Compound; Space group; Functional; Lowest optical phonon at the zone centre (negative if imaginary) [cm⁻¹]
epsilon-Cu3Sn; Pmmn; DFT (PBEsol); 91.29